MeSH adsorbed on bare Si(100), with buckled dimers (p(2×2)), undissociated, 0.85 molecules/nm² | r²SCAN+rVV10 (remark: at best metastable, as a reacted form is lower in r2SCAN+rVV10) | distortion energy of the surface on adsorption: 0.19 eV | ΔE_def of the adsorbate: 0.02 eV | interaction energy between the distorted adsorbate and distorted surface: -1.55 eV | nonlocal dispersion contribution to the adsorption energy: -0.22 eV | ΔZPE of adsorption: 0.04 eV | highest harmonic ν̃ of the adsorbate: 3154 cm^-1
methyl-terminated amorphous SiO2 with residual OH (2.8 Si-CH3 and 1.4 OH per nm²), a model of SiOCH, bis(dimethylamino)dimethylsilane adsorbed, cell footprint 1.45 nm², gas pressure set to 10 Pa | transition-state theory on HSE06-D3(BJ)//r²SCAN+rVV10 (remark: not checked against measurements; one patch of a glass that a learned potential made; the slab may have a lower form) | log10 of the equilibrium fractional coverage of the molecular (non-dissociated) precursor state at 250 °C, ignoring its reactions: -5.7
Ta2N (P-31m), O bound to the N vacancy, lowest-energy N site, O coordinated to 6 Ta | r²SCAN | shortest oxygen-tantalum distance: 2.20 Å | O–vacancy distance (vacancy on the nearest ideal N site): 0.00 Å
atomic Cl adsorbed on bare θ-TaN(0001), ending in Ta, adsorbate density 1.12 nm^-2 | RPBE (remark: the surface is metastable, as it has a lower form) | closest bonding distance of adsorbate Cl to surface Ta: 2.55 Å
amorphous InGaZnO4 with a low mass density of 5.53 g cm⁻³, O atom (bonded to 2 In, 1 Ga and 1 Zn; to 3 In without the defect; 3.66 Å from the defect) at interstitial H (charge -1; as a hydroxyl; nearest metals Ga at 2.3 Å, Zn at 2.6 Å, In at 2.8 Å, In at 2.8 Å and Zn at 2.9 Å) | r²SCAN (remark: such values missed their lab check; a learned potential made the glass; it may ionize in a larger cell; metals trap two of the electrons, and in HSE06 such forms are almost never as stable as charge +1; includes a lasting rearrangement of the glass; the sign means little, as η is near 1) | ¹⁷O quadrupole coupling constant (C_Q): 1.78 MHz | asymmetry parameter of the nuclear quadrupole interaction: 0.90
gas-phase DEA reaction TiCl3(NH3) + e⁻ → TiCl2(NH3) + Cl⁻ | PBE0-D3(BJ)//ωB97X-D3(BJ) (remark: not checked against measurements) | 0 K thermochemical threshold energy: 0.92 eV
formation of Ti(N(CH3)2)Cl3 and SiH3Cl from TiCl4 and SiH3N(CH3)2 by gas-phase ligand exchange | ωB97M-V//ωB97X-D3(BJ) | Eckart tunneling coefficient of the highest-lying transition state at 100 °C: 1 | Eckart tunneling coefficient of the highest-lying transition state at 200 °C: 1 | Eckart tunneling coefficient of the highest-lying transition state at 300 °C: 1 | Eckart tunneling coefficient of the highest-lying transition state at 400 °C: 1
bare Ru(0001), surface Ru atom (bonded to 9 Ru, and to Cl and Mo of the adsorbate; 0.1 Å above the adsorbate-free surface's top heavy atom) beside the adsorbed product of the step MoOCl4 → MoOCl3* + Cl*, coverage 0.99 per nm² | PBEsol ΔSCF on r²SCAN+rVV10 geometries (remark: its lab check passed, but had no case like this; the product may have lower forms) | Ru 3d5/2 BE (vs. E_F, one-point calibration to experiment): 279.81 eV | Ru 3d5/2 relative binding energy (substrate line set to zero): -0.18 eV
amorphous In-Ga-Zn oxide (In:Ga:Zn = 4:1:1), Ga atom (bonded to 5 O; 3.77 Å from the defect) at an O vacancy holding one H (charge -1; as H on metal; the missing O was bonded to 4 In; nearest metals Ga at 1.7 Å, In at 1.7 Å, In at 1.8 Å, In at 3.2 Å and Zn at 3.6 Å) | r²SCAN (remark: such values missed their lab check; a learned potential made the glass; it may ionize in a larger cell; metals trap two of the electrons, and in HSE06 such forms are almost never as stable as charge +1) | ⁷¹Ga NMR quadrupolar coupling parameter C_Q: -15.1 MHz | asymmetry parameter of the nuclear quadrupole interaction: 0.43
gas-phase reaction Cu(acac) → Cu + acac, acac: acetylacetonato | a collision-limit estimate on PBE0-D3(BJ) (remark: not checked against measurements) | common logarithm of an upper bound on the high-pressure-limit rate constant in s⁻¹ at 200 °C: -17.3 | common logarithm of an upper bound on the high-pressure-limit rate constant in s⁻¹ at 300 °C: -11.2 | common logarithm of an upper bound on the high-pressure-limit rate constant in s⁻¹ at 400 °C: -7.0
SiO2-covered Si(110), O atom (bonded to 2 Si at 1.62 to 1.63 Å with an angle of 131°; 5.9 Å into the amorphous SiO2 from the interface) in a stack | PBEsol ΔSCF on HSE06 geometries (remark: atoms' shifts narrowly missed their lab check; one small model of the interface) | O 1s binding energy shift relative to the average inside the amorphous SiO2: 0.07 eV | O 1s binding energy shift without final-state screening, measured from the average line inside the amorphous SiO2: 0.05 eV | final-state (relaxation) component of the O 1s chemical shift referenced to the mean peak position inside the amorphous SiO2: 0.02 eV
the gas-phase dissociative ionization e⁻ + Cr(PF3)2 → Cr(PF3)⁺ + PF3 + 2 e⁻ | PBE0-D3(BJ)//ωB97X-D3(BJ) (remark: not checked against measurements) | 0 K thermochemical threshold energy: 6.48 eV